DFT-PBEsol run on HgZn7SeTe7 (Pm, monoclinic) (remark: doubtful: it includes the strain energy of another functional's geometry) finished: formation energy = -0.37 eV/atom